Computed values

crystal & space group & system & method & average Fermi velocity [×10⁵ m/s] \\
\hline
Nb$_{3}$AsTe$_{3}$ & No. 176 & structure optimized with r2SCAN & HSE & 3.39 \\